zinc-blende AlP (F-43m), S on P's site, charge +1 by DFT-HSE06 → on-site force constant of S (in any direction) 8.2 eV/Å²